{"compound": "CeZnAsO", "space_group": "P4/nmm", "method": "DFT-HSE06", "calculated direct gap Eg^dir [eV]": 1.25}
{"compound": "Ca₃RhIn₃Ge₂", "space_group": "P6̄2m", "method": "DFT-r2SCAN", "R(450 nm) [%]": 46, "R(550 nm) [%]": 56, "R(633 nm) [%]": 50, "R(650 nm) [%]": 48}